Calculated properties

Formula & Symmetry & Functional & DFT E$_{g}$(α-NaFeO$_{2}$ type) − E$_{g}$(original phase) [eV] & Volumetric change ΔV/V on adopting the α-NaFeO$_{2}$ structure type [%] \\
\hline
AgInTe$_{2}$ & I$\bar{4}$2d & the relaxation of a second structure type (r2SCAN+rVV10) & -0.56 & -20.2 \\
Zn$_{2}$OSe & I$\bar{4}$2d & the relaxation of a second structure type (r2SCAN) & -1.15 & -14.6 \\
alpha-CuInSe$_{2}$ & - & the relaxation of a second structure type (r2SCAN) & 0.00 & -17.6 \\
chalcopyrite MgSnAs$_{2}$ & - & the relaxation of a second structure type (r2SCAN) & -0.98 & -20.4 \\
chalcopyrite MgSiP$_{2}$ & - & the relaxation of a second structure type (r2SCAN) & -1.62 & -20.6 \\